Within r²SCAN, MgZnO2 (Pmc21) with 12.5% of the Mg sites occupied by Ce (2.6×10²¹ cm⁻³) (ordered alloy, periodic array of neutral dopants, at the undoped r2SCAN lattice, no spin-orbit coupling) (remark: not checked against measurements) is found to have an unfolded spectral weight at the Fermi level of 75 %, a fraction of the band's weight on cerium at the Fermi surface of 23 % and a pre-doping band weight on the replaced atom at EF of 1.0 %.
2H-MoSe2 (P63/mmc) with P on 1% of the Se sites (3.2×10²⁰ cm⁻³) (bulk layered crystal, periodic array of neutral dopants, at the undoped r2SCAN+rVV10 lattice, no spin-orbit coupling) was studied in r2SCAN on r2SCAN+rVV10 geometries (remark: not checked against measurements), where its unfolded spectral weight at the Fermi level equals 61 %, its fraction of the band's weight on phosphorus at the Fermi surface equals 7.8 % and its pre-doping band weight on the replaced atom at EF equals 0.3 %.